DFT results

Fr3KBr4 (space group Cmmm, #65), -1.5% [010] uniaxial strain
functional: r²SCAN
volume: 47.5 Å³/atom